formula; symmetry; system; functional; remark; result
adsorbed cyclo-C(CHCH2)CCHCHCH on the (10-15) surface of ruthenium; -; -; rev-vdW-DF2; -; "d_min(C–Ru), adsorbate C to surface Ru 2.02 Å; max. C-C bond length (adsorbate) 1.47 Å"
alpha-Al2O3; R-3c; F on O's site, charge +1, no free-carrier scattering, 1e20 defects/cm³, averaged over directions; PBEsol (partly with r2SCAN force constants) + T-matrix and Boltzmann transport; "the same calculation in r2SCAN missed its lab check on dopants that give free carriers; the defect's scattering is probably a little low"; "κL reduction at 300 K 6.3 %; defect-induced thermal resistivity at 300 K 1.9 m K/kW"
BN; F-43m; C on B's site next to a vacancy of B, charge -2, atom: N with 3 B at 1.46 Å, 1.7 Å from the defect; PBEsol ΔSCF on r2SCAN geometries; such values missed their lab check; N 1s core-level shift relative to the perfect crystal -3.69 eV
Ti; P63/mmc; in shear on (0001) along [2-1-10], other stresses relaxed; r2SCAN meta-GGA; in r2SCAN the structure is unstable, or nearly so, even before it's strained; elastic strain energy per atom at a shear strain of 21% 95.6 meV per atom
CoOCp adsorbed on Co(0001); -; -; rev-vdW-DF2; -; "adsorbate net charge from Bader charge analysis -0.57 e; adsorption-induced work function shift Δφ for a surface area of 0.85 nm² per adsorbate -1.00 eV; highest harmonic vibrational frequency of the adsorbate 3148 cm⁻¹"
InGaZnO4; P2/m; Al on Ga's site next to interstitial F, Ga and Zn ordered in rows, charge +2, spin 3/2, about C1 symmetry, nucleus: In with 6 O at 2.13 to 2.27 Å, 3.31 Å from the atom with the most spin; HSE06 hybrid DFT; the isotropic part lacks core polarization; "smallest-magnitude principal value of the ¹¹⁵In hyperfine tensor -5.82 MHz; A(¹¹⁵In) principal value (second largest in magnitude) -5.94 MHz; largest-magnitude principal component of the indium-115 hyperfine interaction -6.20 MHz"
gas-phase reaction Pd(iPrCp)2 → Pd(iPrCp) + iPrCp; -; -; a collision-limit estimate on PBE0-D3(BJ); "not checked against measurements; a ground state's spin is unsure"; "upper limit of log10 k∞ (k∞ in s⁻¹) at 200 °C -6.3; upper limit of log10 k∞ (k∞ in s⁻¹) at 300 °C -1.5; upper limit of log10 k∞ (k∞ in s⁻¹) at 400 °C 1.9"
single gas-phase pair of neutral Be atoms; -; lowest electronic state found, head-on collision, by centre-of-mass energy; scalar-relativistic r2SCAN; not checked against measurements; "internuclear separation at closest approach for E = 1 eV 1.600 Å; internuclear separation at closest approach for E = 3 eV 1.401 Å; internuclear separation at closest approach for E = 10 eV 1.045 Å; internuclear separation at closest approach for E = 30 eV 0.687 Å; internuclear separation at closest approach for E = 100 eV 0.4287 Å; internuclear separation at closest approach for E = 300 eV 0.2622 Å"